At the DFT (r2SCAN) level, W4TcSiB2 [I4/mcm, no. 140] shows a density of 14.79 g/cm^3, an energy relative to competing phases of 59 meV atom⁻¹, a cohesive energy E_c of 7.17 eV atom⁻¹ and an electronic density of states at the Fermi level N(E_F) of 0.60 per eV per atom.

At the DFT (r2SCAN) level, Zr5Co3Ni [I4mm, no. 107] shows a density of 7.40 g/cm^3, an energy relative to competing phases of 36 meV atom⁻¹, a cohesive energy E_c of 5.53 eV atom⁻¹ and an electronic density of states at the Fermi level N(E_F) of 0.70 per eV per atom.